compound, symmetry, system, method, remark, result
KAuBr6, P-1, "neutral Br vacancy (3-fold site), 32-atom cell, from the pure elements", r²SCAN, -, E_form 1.45 eV
V2Zn3O8, Cmce, "Co_V, 1 out of 4", GGA-PBEsol, -, calculated HOMO-LUMO gap 0.000 eV
Ni3FeB2, Fmm2, -, GGA-PBEsol, -, cell length a 4.172 Å; cell length b 7.029 Å; c-axis length 6.990 Å; ρ 8.217 g/cm3; ⟨d_NN⟩ 2.107 Å; average distance between Fe and its 15 nearest neighbours 2.446 Å
In7N2PAs4, Imm2, "neutral In vacancy (site 5 of 7), 28-atom cell", GGA-PBEsol, doubtful, total spin magnetic moment of the cell 0.194 μ_B; maximum local spin moment 0.029 μ_B
LiCdBO3, P-6, "Sb substituting for Cd, 1 in 6", HSE, -, calculated width of the largest electronic gap close to E_F 2.452 eV; calculated HOMO-LUMO gap 0.000 eV
NbPt4Pd2, -, "(110) film, about 11 Å thick (on the ordered crystal's own axes), with Zn for the outermost Pd", GGA-PBEsol, -, ⟨d_NN⟩ 2.626 Å; thickness between the outermost atoms 9.791 Å; shortest interatomic distance between a substituted site and the remainder of the film 2.545 Å
Zn3STe2, C222, "neutral Zn_i, simulation box of 24 atoms", HSE, -, largest displacement magnitude among host-lattice atoms 1.744 Å
Ga2GeO5, Cmcm, "(010) surface, 9.8 Å film", GGA-PBEsol, -, CBM depth below vacuum 5.64 eV
HMnCl3, -, "In substituting for Mn in a sheet, 1 in 6", r2SCAN+rVV10, not the ground state, CBM depth below vacuum 4.90 eV
Ru5Nb, Cmmm, -, r2SCAN+rVV10, -, density of states within about 0.2 eV of the Fermi energy 0.996 states/eV per atom
CdCu2SiS2Se2, C2, -, HSE, -, calculated width of the largest electronic gap close to E_F 1.880 eV; calculated HOMO-LUMO gap 1.880 eV
Pd4Cr, -, "thin (001)-oriented layer, ≈8 Å thick, Cr → Mo substitution at the outermost Cr sites", GGA-PBEsol, -, net spin moment 0.34 μB/atom